First-principles data

[LAK on r2SCAN geometries] amorphous InGaZnO4 quenched at 3 K/ps, O atom (bonded to 2 Ga and 1 Zn; 3.74 Å from the defect) at an O vacancy holding two H (charge 0; as two H on metals; the missing O was bonded to 1 In, 1 Ga and 1 Zn; nearest metals Zn at 2.1 Å, In at 2.1 Å, Zn at 2.7 Å, Ga at 3.0 Å and Ga at 3.1 Å) (remark: such values missed their lab check; a learned potential made the glass): C_Q(¹⁷O) = 4.11 MHz